Within r2SCAN meta-GGA, an O atom (bonded to 2 In, 1 Ga and 1 Zn; 3.06 Å from the defect) at interstitial H (charge -1; as a hydroxyl; nearest metals Ga at 2.4 Å, Ga at 2.6 Å, Zn at 2.9 Å, In at 2.9 Å and Zn at 3.0 Å) in InGaZnO4 (amorphous) (remark: such values missed their lab check; a learned potential made the glass; it may ionize in a larger cell; metals trap two of the electrons, and in HSE06 such forms are almost never as stable as charge +1; includes a lasting rearrangement of the glass) is found to have a NQCC C_Q for ¹⁷O of 5.04 MHz and an EFG tensor asymmetry of 0.41.